ZrO2 (P42/nmc) by DFT-LDA (remark: doubtful: it includes the strain energy of another functional's geometry) -> energy relative to the fluorite structure -14.51 meV/atom